Calculated properties

Al8CdAg (space group P3m1) was studied in anisotropic Eliashberg theory in r2SCAN, where its Tc within anisotropic Migdal-Eliashberg theory at the r2SCAN level equals 0.5 K.
CsLuS2 (space group P-3m1) was studied in r2SCAN meta-GGA, where its clamped-ion dielectric permittivity ε(∞) equals 4.67, its minimum optical vibrational frequency equals 46 cm⁻¹ and its highest phonon frequency equals 293 cm⁻¹.